First-principles data

At the isotropic Eliashberg theory in PBEsol level, Mg2Cu3Zn in R-3m shows a superconducting critical temperature T_c from the isotropic Eliashberg equations of 0.0 K.

According to r2SCAN meta-GGA, NaIrO3 in Pm-3m has a mean atomic volume of 11.4 A^3/atom.

At the r2SCAN+rVV10 level, K2CaSiTe4 in I-42m shows a net magnetic moment μ of 0.00 μB per atom.

According to r2SCAN meta-GGA, calcium scandium oxide in Pnma has a mass density of 3.92 g/cm³, an E_hull (compound itself excluded from the hull) of -17 meV atom⁻¹ and an E_coh of 6.76 eV/atom. Experimentally, CaSc2O4 (Pnma) has a density of 3.89 g/cm³.

According to r2SCAN meta-GGA, CsSn2Br5 in I4/mcm has a minimum directional electron effective mass of 0.303 mₑ, a DOS effective mass of electrons m_de of 1.285 mₑ, a vertical energy gap from the conduction band edge to the next band up of 0.41 eV, a smallest principal effective mass of holes of 2.753 mₑ, a hole effective mass in the heaviest direction of 7.178 mₑ and a hole DOS mass of 6.96 mₑ.

According to DFT (PBEsol), Mg2Zn2Mo5N9 in R3m has a net magnetic moment μ of 0.00 μB per atom.

At the r2SCAN meta-GGA level, AgAuPb3Bi in C2 shows a mass density of 11.92 g/cm³, an E_hull (compound itself excluded from the hull) of 33 meV atom⁻¹, an E_coh of 2.85 eV/atom and a density of states at the Fermi level of 0.42 per eV per atom.

At the r2SCAN with independent particles and HSE06's gap level, Na3Li2Ge2S5 in P-1 (gap: HSE06, wavelength: 589, thickness: 500) shows a polarization-dependent absorption edge shift of 0.72 eV, an α at λ = 589 nm of 0.00 per μm, a theoretical maximum solar cell efficiency for a film 500 nm thick of 9.0 % and a high-frequency dielectric constant ε_∞ in the independent-particle approximation of 4.62.

According to r2SCAN+rVV10, ZrTiTe4 in P2/m has a flat-surface absorptance averaged over the solar spectrum of 57 %, a plasmonic quality factor −ε_1/ε_2 at 300 nm of 0.00 and a second-largest principal plasma energy ħω_p as a fraction of the largest of 0.96.

At the r2SCAN meta-GGA level, tetragonal zirconium oxide sulfide in P4/nmm (temperature: 300, carriers: holes, doping: 19) shows a μ_h (AMSET, 300 K, second-best axis) of 119 cm²/Vs, a σ (p = 10¹⁹ cm⁻³, 300 K, AMSET) of 134 S/cm, a deformation potential E_def of the valence band of 3.1 eV, a high-frequency dielectric constant ε_∞ used in the AMSET calculation of 9.2, a relative permittivity ε_r (static, AMSET input) of 21.8 and an effective polar-optical-phonon (POP) energy of 54 meV.

According to r2SCAN+rVV10, Rb2CrSe2 in Immm (remark: or more) has a hole effective mass in the heaviest direction of 50 mₑ.

At the HSE06 hybrid DFT level, octalithium plumbate in R-3 shows a computed minimum vertical gap between the valence and conduction bands of 4.21 eV.

According to r2SCAN meta-GGA, Nb2CP in P63/mmc has a lowest intraband plasma frequency over all polarization directions of 4.96 eV, a plasma frequency maximized over polarization directions of 5.61 eV, an rms electron velocity at the Fermi level of 6.42 10⁵ m/s, a resistivity–mean free path product of 12.4 10⁻¹⁶ Ω m², a resistivity–mean free path product along the most favorable axis of 11.4 10⁻¹⁶ Ω m² and a product of bulk resistivity and mean free path along the least favourable axis of 12.9 10⁻¹⁶ Ω m².

At the r2SCAN meta-GGA level, Pt5Al3 in Pbam shows an rms electron velocity at the Fermi level of 4.97 10⁵ m/s.

According to r2SCAN+rVV10, Cd2ZnTe3 in Imm2 has an enthalpy of formation of -0.52 eV/atom.

At the DD-r2SCANH with spin-orbit coupling level, rubidium hydroselenide in R3m shows a minimum direct energy gap less the fundamental gap with the dielectric-dependent hybrid DD-r²SCANH of 0.00 eV.

At the r2SCAN+rVV10, from the optical spectrum level, Na2Ca2Ta3O10 in I4/mmm shows a Drude plasma frequency of 2.57 eV.

At the r2SCAN meta-GGA level, GaRhO3 in P6_3/mmc shows a computed energy gap of 1.90 eV.

At the r2SCAN+rVV10 level, Sr4SiAs4 in I-42m (spin-restricted) shows a mass density of 4.39 g/cm³ and an E_coh of 3.95 eV/atom.

At the an independent-particle absorption spectrum (r2SCAN+rVV10, shifted to HSE06's gap) level, Na4P2Se6 in Cmce shows a birefringence at a wavelength of 589 nm of 0.167, a real part of the complex refractive index at 589 nm of 2.43 and a computed optical absorption edge minus bandgap of 0.20 eV.

According to r2SCAN meta-GGA, Hf2ZrS in P-6m2 has a computed energy gap of 0.00 eV.

According to r2SCAN+rVV10, LuHBr in R-3m has an enthalpy of formation of -1.36 eV/atom.

At the r2SCAN meta-GGA level, NaLi5Sn2 in I41/amd shows a minimum principal-axis plasma energy ħω_p,min of 5.08 eV, a flat-surface absorptance averaged over the solar spectrum of 38 %, a plasmonic quality factor −ε_1/ε_2 at 633 nm of 0.90, an optical reflectivity at a wavelength of 633 nm of 43 %, a difference in %R between polarizations (λ = 633 nm) of 3 points and a second-largest principal plasma energy ħω_p as a fraction of the largest of 0.98.

According to perturbation theory (r2SCAN), YMgCBr in P-3m1 (temperature: 300, bands: hse06, carriers: electrons, doping: 19) has a high-frequency dielectric constant ε_∞ used in the AMSET calculation of 6.4.